DFT results

Ir(111)-(2×2) with 0.25 ML of O in fcc sites, surface Ir atom (bonded to H and 9 Ir; 1.2 Å below the adsorbate-free surface's top heavy atom) beside reacted HCHO (split into CHO (on Ir and O) and H (on Ir)), adsorbate coverage of 0.98 per nm² by r2SCAN+rVV10 (remark: other products may be lower) => bond length Ir-H 1.59 Å, shortest bond length Ir-Ir 2.66 Å, longest bond length Ir-Ir 2.76 Å